Computed values

PtNi2Si4 (R-3m), (11-20) surface, 3.7 Å film; GGA-PBEsol; calculated energy gap 0.0 eV